Simulation summary

With PBEsol ΔSCF on r2SCAN+rVV10 geometries, we obtain for a surface O atom (bonded to Si, and to Zr of the adsorbate; 0.3 Å below the adsorbate-free surface's top heavy atom) beside the adsorbed product of the step O-Zr(C5H5)(NMe2)2* + NH3 → O-Zr(C5H5)(NH2)(NMe2)* + HNMe2 (earlier: ZrCp(NMe2)3 binds at O-H and loses NMe2 as HNMe2) on α-cristobalite SiO2(101) with 4.9 single silanols per nm² (coverage 0.61 per nm²) (remark: its lab check passed, but had no case like this; the product may have lower forms) an O 1s core-level binding energy (CLBE, from the surface's pre-adsorption vacuum level, aligned to one measured peak) of 536.48 eV and an O 1s binding energy shift relative to the substrate peak of -1.46 eV.